According to PET-OMAD-S (machine-learned potential), monoclinic In2Al3Ga3P6Sb2 (Cm) has a formation energy from the elements of -0.27 eV per atom.
According to r2SCAN, tetragonal ZrBi (P4/nmm) has a formation energy from the elements of -0.43 eV per atom.